BaTiO3(100) (P4mm)/Au2O3(110) (Fdd2) by r²SCAN+rVV10 -> d_min (film–substrate) 2.04 Å, dipole-induced potential shift at the interface -4.92 eV
Pt2Ge3(100) (Pnma)/YNiSb(110) (F-43m) by r²SCAN+rVV10 (remark: this method failed a lab check: work of separation) -> work of separation 2.54 J/m^2